compound, symmetry, method, remark, result
LaICl2, "P2_1/m, monoclinic", HSE06, -, computed minimum direct band gap 4.08 eV; computed band gap in the presence of spin-orbit coupling 3.83 eV; computed lowest direct energy gap with spin–orbit effects 3.83 eV
Ca-Ir-In-Ga compound CaIrIn2Ga2, "Pmma, orthorhombic", r2SCAN, -, atomic volume 20.6 A^3/atom
iron selenide Fe3Se8, "R-3, rhombohedral", r2SCAN, -, per-atom electron population of the occupied Fe(3d) states 6.4; band center ε_3d − EF of occupied Fe states -3.36 eV; per-atom electron population of the occupied Se(4p) states 4.4; band center ε_4p − EF of occupied Se states -3.54 eV
Cs2CaGeBr6, Fm-3m, r2SCAN+rVV10, -, highest Br NQR frequency 65.5 MHz
lutetium lead hydride LuPbH, "P-6m2, hexagonal", r2SCAN, -, absorptive part of the interband relative permittivity at 3 eV 20; absorptive part of the interband relative permittivity at 5 eV 6.2
Fe5V(PO4)6, "P1, triclinic", r2SCAN+U, -, energy separation to the next valence band of the same spin 1.09 eV; energy separation between the spin-up and spin-down valence-band maxima 0.41 eV
nickel aluminum antimonide Ni5AlSb, "P4/mmm, tetragonal", r2SCAN, "metallic, and in good metals electrons carry most of the heat", Pugh's ratio B/G 2.48; longitudinal wave speed cL 5.64 km s⁻¹; vt 2.89 km s⁻¹; mean acoustic wave velocity 3.24 km s⁻¹; Debye temperature 411 K; theoretical minimum κL 1.2 W m⁻¹ K⁻¹
Cs2MnI2Br4, I4/mmm, r2SCAN+U+rVV10, -, principal EFG component Vzz at the Cs site 2.94 ×10²¹ V/m²; EFG asymmetry parameter η at the Cs site 0.00; magnitude of the Cs quadrupole coupling constant 0.244 MHz; highest Cs NQR frequency 0.052 MHz; principal EFG component Vzz at the Mn site 3.59 ×10²¹ V/m²; EFG asymmetry parameter η at the Mn site 0.00
copper magnesium chloride Cu2Mg3Cl8, "C2/m, monoclinic", r2SCAN+rVV10, -, hole effective mass along [010] 5.3 mₑ; mh* (4° from c) 9.9 mₑ
calcium gold phosphide CaAuP, "P6_3/mmc, hexagonal", r2SCAN, -, principal EFG component Vzz at the Ca site -0.04 ×10²¹ V/m²; principal EFG component Vzz at the P site -5.92 ×10²¹ V/m²; EFG asymmetry parameter η at the P site 0.00
copper tantalum sulfide CuTa2S4, "P3m1, trigonal", r2SCAN+rVV10, -, absorptive part of the interband relative permittivity at 0.5 eV 5.1; absorptive part of the interband relative permittivity at 0.75 eV 0.01; absorptive part of the interband relative permittivity at 1 eV 2.1; absorptive part of the interband relative permittivity at 1.25 eV 4.7; absorptive part of the interband relative permittivity at 1.5 eV 1.5; absorptive part of the interband relative permittivity at 2 eV 4.1
Mg2IrPd, P4/mmm, r2SCAN, -, magnitude of the Pd quadrupole coupling constant 63.9 MHz; highest Pd NQR frequency 19.2 MHz
Fe-Co-Al compound FeCoAl12, "Amm2, orthorhombic", r2SCAN, -, wavelength of the reflectance dip 490 nm; reflectance at the dip minimum 64 %
potassium erbium tin bromide KErSnBr6, "P312, trigonal", r2SCAN+rVV10, -, effective hole mass parallel to the ab plane 5.0 mₑ; c-axis hole effective mass 3.2 mₑ
strontium nickel phosphide Sr2NiP, "R3m, rhombohedral", r2SCAN+rVV10, -, unscreened Drude plasma energy 3.28 eV; unscreened plasma energy (minimum over polarisation directions) 0.90 eV; position of the lowest plasmon resonance 11.10 eV; −Re(ε)/Im(ε) at a wavelength of 633 nm 0.17; total solar absorptance of an opaque surface 51 %; visible light transmission (VLT) through a 10 nm film 50 %
Ti-Ni compound Ti6Ni7, "R-3m, rhombohedral", r2SCAN, -, dNN(Ni–Ni) 2.36 Å; dNN(Ti–Ni) 2.57 Å